Calculated properties

| Crystal | Symmetry | Case | Method | Remark | Result | observed |
|---|---|---|---|---|---|---|
| ScCuSn | P6<sub>3</sub>mc, no. 186 | - | HSE06 | - | density 6.56 g cm⁻³; E<sub>hull</sub> (compound itself excluded from the hull) -116 meV per atom | - |
| ThGeWO7 | R3m | - | r2SCAN | - | high-frequency relative permittivity 2.53; lowest optical phonon frequency 30 1/cm; highest zone-centre vibrational frequency including the LO shift 1030 1/cm; wavenumber span over which the real part of the dielectric function ε<sub>1</sub> is negative, within 770 to 1250 cm⁻¹ 95 1/cm | - |
| VH<sub>2</sub>BO<sub>5</sub> | Cc, no. 9 | - | r2SCAN | - | formation energy -2.0 eV atom⁻¹ | - |
| Nb<sub>2</sub>Te<sub>4</sub>O<sub>13</sub> | P2<sub>1</sub>/c, no. 14 | - | r2SCAN+D4 | - | formation energy -1.7 eV atom⁻¹ | - |
| ordered Hf<sub>0.5</sub>Zr<sub>0.5</sub>H<sub>3</sub> | Pm-3, no. 200 | - | r2SCAN | - | formation energy -0.4 eV atom⁻¹ | - |
| ThAsF | P4/nmm | - | r2SCAN | - | formation energy -2.7 eV atom⁻¹ | - |
| MgPd<sub>2</sub>Sn<sub>2</sub> | P-3m1, no. 164 | - | r2SCAN | - | lowest principal value of ρ<sub>e</sub>-ph at 300 K from the r2SCAN functional 6.97 μΩ cm; r2SCAN electrical resistivity anisotropy ratio (max/min) 1.86; Ziman resistivity ρ<sub>e</sub>-ph at T = 77 K (r²SCAN) 1.89 μΩ cm; phonon-limited temperature coefficient of resistivity α (r2SCAN, 300 K) 0.35 % per K; Drude relaxation time at 300 K 20.8 fs; plasma energy ħω_p (r2SCAN) 4.84 eV | - |
| sodium thiocyanate | Pnma, no. 62 | - | r2SCAN | - | density 1.79 g cm⁻³; E<sub>hull</sub> (compound itself excluded from the hull) 60 meV per atom; cohesive energy 4.56 eV atom⁻¹ | density = 1.7 g/cm³ |
| Ga<sub>4</sub>P<sub>4</sub>Se<sub>3</sub>S<sub>13</sub> | P1, no. 1 | - | DD-RSH-CAM with spin-orbit coupling | - | calculated VBM–CBM gap 3.7 eV | - |
| SrPd<sub>5</sub> | P6/mmm, no. 191 | - | r2SCAN | - | room-temperature resistivity 21 μΩ cm | - |
| LaIr<sub>3</sub>Zn<sub>2</sub> | P6/mmm, no. 191 | - | PBEsol with the coupling to phonons | - | linear specific heat coefficient 27.42 mJ/(mol K²) | - |
| BaCdAsI | P-3m1, no. 164 | temperature: 300, bands: hse06, carriers: electrons, doping: 19 | strained cells' stresses (r2SCAN+rVV10) | - | longitudinal modulus M passed to AMSET 42 GPa | - |
| PbBeF4 | I-4 | - | r2SCAN+rVV10 | - | net magnetization 0.0 μB/atom | - |
| Ba<sub>2</sub>PbWO<sub>6</sub> | R-3, no. 148 | - | r2SCAN, averaged at 300 K | - | avg. m<sub>h</sub>* 0.49 m₀ | - |
| BaGa<sub>4</sub>O<sub>7</sub> | C2/c, no. 15 | - | r2SCAN+rVV10 | - | atomic volume 15 A^3/atom | - |
| SrNiGe2 | Cmcm | - | r2SCAN | - | net magnetization 0.0 μB/atom | - |
| ThFe<sub>5</sub> | P6/mmm, no. 191 | - | r2SCAN, from the Fermi surface | - | mean free-carrier plasma frequency ω<sub>pl</sub> 4.08 eV | - |
| sodium disilicate | Ccc2, no. 37 | - | DD-RSH-CAM | - | calculated VBM–CBM gap 9.5 eV | - |
| InAsO<sub>4</sub>·H<sub>2</sub>O | P-1, no. 2 | - | HSE06 | - | calculated minimum direct band gap 4.48 eV | - |
| thorium germanate | I4<sub>1</sub>/a, no. 88 | - | HSE06 | - | calculated VBM–CBM gap 6.1 eV | - |
| NaAuBi | F-43m | - | PET-MAD, harmonic (on a structure that the potential relaxed and DFT didn't) | - | wavenumber of the lowest-lying q = 0 optical phonon computed with an ML potential (negative for an unstable mode) 79 1/cm; highest zone-centre mode wavenumber from an ML force field neglecting LO/TO splitting 176 1/cm; MLIP-predicted frequency of the softest cell-doubling mode (negative for an unstable mode) 35 1/cm; largest imaginary phonon frequency from a machine-learning potential (given as negative, 0 if none) 0 1/cm; highest phonon wavenumber calculated with a machine-learning force field 188 1/cm; MLIP-predicted mean phonon wavenumber 100 1/cm | - |
| LiYTl<sub>2</sub> | Fm-3m, no. 225 | - | r2SCAN | - | atomic volume 24 A^3/atom | - |
| RhHg2 | I4/mmm | - | anisotropic Eliashberg theory in PBEsol | - | superconducting transition temperature from anisotropic Eliashberg theory 0.0 K | - |
| calcium amidoborane | C2, no. 5 | - | at 0 K, r2SCAN+rVV10 | - | max. clamped EO coefficient r<sub>ij</sub> 1.15 pm/V; largest n³r at constant strain 5.4 pm/V; maximum clamped electro-optic figure of merit n³r/ε (ε along the field) 0.94 pm/V | - |
| pyrite platinum diphosphide | - | - | r2SCAN | without LO-TO splitting | highest Γ-point phonon frequency 508 1/cm | - |
| Au<sub>2</sub>PbP<sub>2</sub> | Cmcm, no. 63 | - | r2SCAN+rVV10 | - | net magnetization 0.0 μB/atom | - |
| CaPd<sub>2</sub>Au | P4/mmm, no. 123 | - | phonons alone in r2SCAN, at 300 K | - | electronic mean free path ℓ at T = 300 K calculated with r²SCAN 26.8 nm | - |
| BaRh<sub>2</sub>Si<sub>2</sub> | I4/mmm, no. 139 | - | r2SCAN | - | net magnetization 0.0 μB/atom | - |
| Be<sub>4</sub>PbAs<sub>3</sub> | P4/mmm, no. 123 | - | phonons alone in PBEsol, at 300 K | - | electron mean free path λ (300 K) 4.3 nm | - |
| Sr<sub>2</sub>Hg<sub>2</sub>PbBi | P3m1, no. 156 | spin polarisation off | r2SCAN | - | formation energy -0.6 eV atom⁻¹ | - |
| Se<sub>6</sub>Br<sub>2</sub> | C2, no. 5 | - | r2SCAN+rVV10 | - | formation energy 0.0 eV atom⁻¹ | - |
| Ag<sub>3</sub>BiO<sub>3</sub> | I4<sub>1</sub>, no. 80 | - | r2SCAN | - | m<sub>e</sub>* 1.60 m₀ | - |